| Compound | Space group | Case | Theory | Remark | Interstitial Cu migration barrier along the lowest-energy path [eV] |
|---|---|---|---|---|---|
| ordered Ga0.5Al1.5O3 | R3 | ion: Cu, by: interstitial, directions: 1 | r2SCAN (on a learned potential's structures, which DFT didn't relax again where its forces were small, with any size correction from that potential's own relaxations) | - | 1.25 |
| MnAl3Cr4O12 | P-1 | ion: Cu, by: interstitial, directions: 1 | r2SCAN+U (on a learned potential's structures, which DFT didn't relax again where its forces were small, with any size correction from that potential's own relaxations) | here with no correction for the supercell's size | 3.09 |
| monoclinic HfO2 | P21/c | ion: Cu, by: interstitial, directions: 1 | r2SCAN (on a learned potential's structures, which DFT didn't relax again where its forces were small, with any size correction from that potential's own relaxations) | here with no correction for the supercell's size | 1.93 |
| BeB2O4 | P1 | ion: Cu, by: interstitial, directions: 1 | r2SCAN (on a learned potential's structures, which DFT didn't relax again where its forces were small, with any size correction from that potential's own relaxations) | here with no correction for the supercell's size | 4.51 |
| Si39C41 | I-4 | ion: Cu, by: interstitial, directions: 1 | r2SCAN (on a learned potential's structures, which DFT didn't relax again where its forces were small, with any size correction from that potential's own relaxations) | - | 2.57 |
| Lu2Mo3O12 | C2/c | ion: Cu, by: interstitial, directions: 1 | r2SCAN (on a learned potential's structures, which DFT didn't relax again where its forces were small, with any size correction from that potential's own relaxations) | - | 2.63 |
| ScGaO3 | R-3 | ion: Cu, by: interstitial, directions: 1 | r2SCAN (on a learned potential's structures, which DFT didn't relax again where its forces were small, with any size correction from that potential's own relaxations) | here with no correction for the supercell's size | 1.11 |
| ordered Ga1.5Al0.5O3 | Pna2_1 | - | r2SCAN (on a learned potential's structures, which DFT didn't relax again where its forces were small, with any size correction from that potential's own relaxations) | here with no correction for the supercell's size | 0.59 |
| AlV3O9 | C2/c | - | r2SCAN (on a learned potential's structures, which DFT didn't relax again where its forces were small, with any size correction from that potential's own relaxations) | - | 0.43 |
| RbAlGeO4 | P31c | ion: Cu, by: interstitial, directions: 1 | r2SCAN (on a learned potential's structures, which DFT didn't relax again where its forces were small, with any size correction from that potential's own relaxations) | here with no correction for the supercell's size | 1.08 |
| Mg3In2Si3O12 | P2_1/c | - | r2SCAN (on a learned potential's structures, which DFT didn't relax again where its forces were small, with any size correction from that potential's own relaxations) | - | 2.44 |
| magnesium aluminate spinel | Fd-3m | ion: Cu, by: interstitial, directions: 1 | r2SCAN (on a learned potential's structures, which DFT didn't relax again where its forces were small, with any size correction from that potential's own relaxations) | here with no correction for the supercell's size | 0.18 |
| CaRu2O6 | P-31m | - | r2SCAN (on a learned potential's structures, which DFT didn't relax again where its forces were small, with any size correction from that potential's own relaxations) | here with no correction for the supercell's size | 0.34 |
| BeGa2O4 | Cc | ion: Cu, by: interstitial, directions: 1 | r2SCAN (on a learned potential's structures, which DFT didn't relax again where its forces were small, with any size correction from that potential's own relaxations) | - | 2.22 |
| silicon carbide (SiC) | Pnma | ion: Cu, by: interstitial, directions: 1 | r2SCAN (on a learned potential's structures, which DFT didn't relax again where its forces were small, with any size correction from that potential's own relaxations) | - | 1.41 |
| Sc3RhO6 | R-3 | ion: Cu, by: interstitial, directions: 1 | r2SCAN (on a learned potential's structures, which DFT didn't relax again where its forces were small, with any size correction from that potential's own relaxations) | - | 1.12 |
| La3MoO7 | P2_12_12_1 | - | r2SCAN+U (on a learned potential's structures, which DFT didn't relax again where its forces were small, with any size correction from that potential's own relaxations) | - | 1.45 |
| Ca9In2O12 | P1 | ion: Cu, by: interstitial, directions: 1 | r2SCAN (on a learned potential's structures, which DFT didn't relax again where its forces were small, with any size correction from that potential's own relaxations) | - | 3.49 |
| rhodonite (manganese metasilicate) | - | - | r2SCAN+U (on a learned potential's structures, which DFT didn't relax again where its forces were small, with any size correction from that potential's own relaxations) | - | 1.03 |
| Ba3Ir2O9 | P-3m1 | ion: Cu, by: interstitial, directions: 1 | r2SCAN (on a learned potential's structures, which DFT didn't relax again where its forces were small, with any size correction from that potential's own relaxations) | - | 2.47 |
| CoAl3O6 | Ia-3 | ion: Cu, by: interstitial, directions: 1 | r2SCAN (on a learned potential's structures, which DFT didn't relax again where its forces were small, with any size correction from that potential's own relaxations) | - | 1.50 |
| MnGa3Al4O12 | P-1 | ion: Cu, by: interstitial, directions: 1 | r2SCAN+U (on a learned potential's structures, which DFT didn't relax again where its forces were small, with any size correction from that potential's own relaxations) | here with no correction for the supercell's size | 1.37 |
| spessartine (Mn3Al2Si3O12) | - | ion: Cu, by: interstitial, directions: 1 | r2SCAN+U (on a learned potential's structures, which DFT didn't relax again where its forces were small, with any size correction from that potential's own relaxations) | - | 1.00 |
| Mn3V2O8 | P4332 | ion: Cu, by: interstitial, directions: 1 | r2SCAN+U (on a learned potential's structures, which DFT didn't relax again where its forces were small, with any size correction from that potential's own relaxations) | - | 1.76 |